First-principles data

Formula  Case  Functional  Remark  Result
4H-SiC  H–N defect pair (H_i–N_C), charge-state-specific ground-state geometry  HSE  the pair may not be bound; it may have changed its form; not checked against measurements  formation energy at +2% (001) biaxial strain relative to the unstrained crystal, charge state +2, Fermi level at the valence band maximum 137 meV
F-43m phase of SiGe with Cd-for-Ge substitution at 6.25% of the Ge positions (doping level 1.5×10²¹ cm⁻³)  ordered alloy, neutral dopants in a periodic supercell, undoped r2SCAN lattice parameters, without SOC  HSE06 on r²SCAN geometries  not checked against measurements  impurity potential seen by holes 0.36 eV from E_V at a crystal momentum transfer of 0.80 Å⁻¹ (rms matrix element × V_cell) 240 eV Å³
amorphous mixed oxide of indium, gallium and zinc in the atomic proportions 1:2:1  Zn atom (bonded to 3 O; 3.60 Å from the defect) at interstitial H (charge -1; as a hydroxyl; nearest metals Zn at 2.5 Å, Zn at 2.5 Å, Ga at 2.6 Å, Ga at 2.6 Å and Ga at 2.9 Å)  LAK on r²SCAN geometries  such values missed their lab check; a learned potential made the glass; metals trap two of the electrons, and in HSE06 such forms are almost never as stable as charge +1; includes a lasting rearrangement of the glass  ⁶⁷Zn quadrupole coupling C_Q (eQV_zz/h) 52.2 MHz
hydroxylated (101) face of α-cristobalite SiO2 with 4.9 OH nm⁻² present as single silanols  band of the Mo-O stretch of O bonded to Mo (the lower in wavenumber of 2 such; one mode per cell) at the reacting site after the step O-SiMe3* + MoO2Cl2 → O-MoO2Cl* + SiMe3Cl (earlier: SiMe3(NMe2) binds at O-H and loses NMe2 as HNMe2), cell area 1.6 nm²  rev-vdW-DF2  not checked against measurements; the product may have lower forms  IR intensity per cell with the field normal to the surface 34 km/mol